We ran OFR2 on O6 Ru2 Sr1 (P3̄1m, #162) and found that its volume is 13.5 Å³ per atom. We ran OFR2 on CuAl4Si (R-3m) and found that its volume is 16.7 Å³ per atom. When Ge1 Li2 Mo1 N4 (I4̄, #82) is calculated with r²SCAN, the volume is 11.8 Å³ per atom. When TaWRu4Ir2 (C2/m) is calculated with r2SCAN+SOC, the volume is 14.4 Å³ per atom.